First-principles data

r2SCAN+rVV10 gives tetragonal P42/nmc Hf₀.₅Zr₀.₅O₂ with Ta substituting 12.5% of the cation sites and N substituting 6.25% of the anion sites (stress-free, Hf₁₄Zr₁₄Ta₄O₆₀N₄ SQS supercell, one configuration) (remark: the tetragonal cell is distorted, and is tetragonal only on average; the atoms moved further after the cell was relaxed, which leaves some stress) an average dynamical charge of Ta, Born (transverse) of 5.99 e, an average dynamical charge of Hf, Born (transverse) of 5.33 e, an average dynamical charge of Zr, Born (transverse) of 5.44 e, an average dynamical charge of O, Born (transverse) of -2.70 e and an average dynamical charge of N, Born (transverse) of -3.19 e.